{"formula": "InScN2", "sg": "P3m1", "xc": "WC", "remark": "doubtful", "reciprocal of the direction-averaged inverse hole effective mass [m_e]": 0.574}
{"formula": "ZrTiO4", "sg": "P4/mmm", "xc": "DFT (r2SCAN)", "reciprocal of the direction-averaged inverse hole effective mass [m_e]": 0.601}
{"formula": "Al2B2N3P", "sg": "Pmm2", "xc": "PBE+D3", "reciprocal of the direction-averaged inverse hole effective mass [m_e]": 1.339}
{"formula": "molybdenum sulfoselenide (MoSeS)", "sg": "C2/m, no. 12", "case": "under biaxial strain of -1% in the (100) plane", "xc": "r2SCAN+rVV10", "reciprocal of the direction-averaged inverse hole effective mass [m_e]": 0.890}
{"formula": "ZrHf2S6", "sg": "R-3, no. 148", "case": "under biaxial strain of +0.75% in the (0001) plane", "xc": "PBE+D3(BJ)", "reciprocal of the direction-averaged inverse hole effective mass [m_e]": 0.653, "ΔE vs. the undeformed cell [meV per atom]": 1.154, "mean biaxial stress (tension positive) [GPa]": 1.218}
{"formula": "lithium bismuthate (LiBiO3)", "sg": "R-3c, no. 167", "xc": "r2SCAN+rVV10", "remark": "doubtful", "reciprocal of the direction-averaged inverse hole effective mass [m_e]": 2.637}
{"formula": "SnTi2Ba3O9", "sg": "Cmmm, no. 65", "case": "pressure: 10 GPa", "xc": "DFT (PBE)", "remark": "doubtful", "reciprocal of the direction-averaged inverse hole effective mass [m_e]": 1.182}
{"formula": "CaMgO2", "sg": "R-3m, no. 166", "case": "+2% biaxial (11-20) strain at constant perpendicular cell length", "xc": "DFT (PBE)", "reciprocal of the direction-averaged inverse hole effective mass [m_e]": 0.939, "ΔE vs. the undeformed cell [meV per atom]": 8.661, "mean biaxial stress (tension positive) [GPa]": 5.491}
{"formula": "BiCs", "sg": "P21/c, no. 14", "case": "+2.25% shear, axes [001] and [010]", "xc": "DFT (r2SCAN)", "reciprocal of the direction-averaged inverse hole effective mass [m_e]": 0.619}
{"formula": "scandium orthoaluminate (ScAlO3)", "sg": "R32, no. 155", "case": "-2% uniaxial deformation along [0001]", "xc": "vdW-DF", "reciprocal of the direction-averaged inverse hole effective mass [m_e]": 1.216}
{"formula": "CdZnS2", "sg": "P3m1", "xc": "DFT (PBEsol)", "reciprocal of the direction-averaged inverse hole effective mass [m_e]": 0.419}
{"formula": "SnSi3C4", "sg": "P-43m", "case": "-1.6% uniaxial strain along [111]", "xc": "GFN1-xTB (tight binding)", "remark": "doubtful", "reciprocal of the direction-averaged inverse hole effective mass [m_e]": 1.115}
{"formula": "AlScN2", "sg": "P3m1, no. 156", "xc": "DFT (PBE)", "remark": "doubtful", "reciprocal of the direction-averaged inverse hole effective mass [m_e]": 6.957}
{"formula": "GaAl2N3", "sg": "Pm", "case": "+1% uniaxial strain along [010], other dimensions held", "xc": "DFT (PBE)", "reciprocal of the direction-averaged inverse hole effective mass [m_e]": 0.598, "ΔE vs. the undeformed cell [meV per atom]": 1.212, "σ (uniaxial, tension positive) [GPa]": 3.667}
{"formula": "MoWO6", "sg": "P4/n, no. 85", "xc": "DFT (PBE)", "remark": "doubtful", "reciprocal of the direction-averaged inverse hole effective mass [m_e]": 3.175}
{"formula": "HfSn3S8", "sg": "C2/m", "case": "+0.5% biaxial strain in the (100) plane", "xc": "r2SCAN+D3(BJ)", "reciprocal of the direction-averaged inverse hole effective mass [m_e]": 0.730, "ΔE vs. the undeformed cell [meV per atom]": 0.523, "mean biaxial stress (tension positive) [GPa]": 0.797}
{"formula": "magnesium zirconium trioxide (MgZrO3)", "sg": "Cm, no. 8", "case": "under biaxial strain of -3.6% in the (001) plane", "xc": "GLLB-SC", "reciprocal of the direction-averaged inverse hole effective mass [m_e]": 1.585}
{"formula": "Ga3AlO6", "sg": "Cm, no. 8", "case": "under biaxial strain of +2% in the (010) plane", "xc": "DFT (PBEsol)", "remark": "doubtful", "reciprocal of the direction-averaged inverse hole effective mass [m_e]": 3.429}
{"formula": "Ta2SnMgO8", "sg": "Amm2, no. 38", "case": "under biaxial strain of +1% in the (010) plane", "xc": "DFT (r2SCAN)", "reciprocal of the direction-averaged inverse hole effective mass [m_e]": 1.502}
{"formula": "boric oxide (B2O3)", "sg": "R-3c, no. 167", "case": "under biaxial strain of +2% in the (0001) plane", "xc": "rev-vdW-DF2", "remark": "doubtful", "reciprocal of the direction-averaged inverse hole effective mass [m_e]": 2.021}
{"formula": "PbSnGeSi3N8", "sg": "Pm, no. 6", "case": "under biaxial strain of +1% in the (001) plane", "xc": "DFT (PBE)", "remark": "doubtful", "reciprocal of the direction-averaged inverse hole effective mass [m_e]": 1.863}
{"formula": "TiHfPb2O6", "sg": "Fm-3m, no. 225", "case": "under biaxial strain of +1% in the (001) plane", "xc": "DFT (r2SCAN)", "reciprocal of the direction-averaged inverse hole effective mass [m_e]": 0.464, "ΔE vs. the undeformed cell [meV per atom]": 2.675, "mean biaxial stress (tension positive) [GPa]": 3.510}
{"formula": "Al2PAs", "sg": "R3m, no. 160", "xc": "DFT (r2SCAN)", "reciprocal of the direction-averaged inverse hole effective mass [m_e]": 0.307}
{"formula": "Sc2InAlN4", "sg": "R3m", "case": "+1.5% biaxial strain in the (0001) plane", "xc": "DFT (PBEsol)", "reciprocal of the direction-averaged inverse hole effective mass [m_e]": 0.609, "ΔE vs. the undeformed cell [meV per atom]": 7.009, "mean biaxial stress (tension positive) [GPa]": 6.968}
{"formula": "orthorhombic zinc silicon nitride", "case": "+1% biaxial (001) strain at constant perpendicular cell length", "xc": "PBEsol+D3", "reciprocal of the direction-averaged inverse hole effective mass [m_e]": 1.143, "ΔE vs. the undeformed cell [meV per atom]": 3.272, "mean biaxial stress (tension positive) [GPa]": 4.938}
{"formula": "Si5GeN8", "sg": "Cc", "case": "+6.75% shear strain between [001] and [010]", "xc": "GFN1-xTB (tight binding)", "reciprocal of the direction-averaged inverse hole effective mass [m_e]": 2.455, "ΔE vs. the undeformed cell [meV per atom]": 13.48, "shear stress τ [GPa]": 5.484}
{"formula": "Ga2InLuO6", "sg": "P-3m1, no. 164", "case": "at the lattice parameters of ScInGa2O6", "xc": "DFT (PBEsol)", "remark": "doubtful", "reciprocal of the direction-averaged inverse hole effective mass [m_e]": 2.027}
{"formula": "Ga2Ge4O11", "sg": "P-1", "case": "on the lattice of In2Ge4O11", "xc": "r2SCAN+D3(BJ)", "remark": "doubtful", "reciprocal of the direction-averaged inverse hole effective mass [m_e]": 3.966}
{"formula": "SiCO4", "sg": "P2, no. 3", "case": "under biaxial strain of -1.2% in the (010) plane", "xc": "DFT (PBEsol)", "remark": "doubtful", "reciprocal of the direction-averaged inverse hole effective mass [m_e]": 3.996}
{"formula": "LaCuOS", "sg": "P4/nmm", "case": "+1.5% biaxial strain in the (110) plane", "xc": "DFT (PBE)", "reciprocal of the direction-averaged inverse hole effective mass [m_e]": 0.855, "ΔE vs. the undeformed cell [meV per atom]": 2.946, "mean biaxial stress (tension positive) [GPa]": 1.939}
{"formula": "Hf4SSe7", "sg": "Cm, no. 8", "case": "under biaxial strain of +2.4% in the (100) plane", "xc": "LAK", "reciprocal of the direction-averaged inverse hole effective mass [m_e]": 0.473}
{"formula": "wurtzite GaP", "sg": "P63mc", "case": "+1.5% biaxial strain in the (0001) plane", "xc": "r2SCAN+D3(BJ)-ATM", "reciprocal of the direction-averaged inverse hole effective mass [m_e]": 0.290, "ΔE vs. the undeformed cell [meV per atom]": 5.940, "mean biaxial stress (tension positive) [GPa]": 3.083, "experimental value": "unstrained GaP (F-43m): hole mass = 0.67 m_e (300 K)"}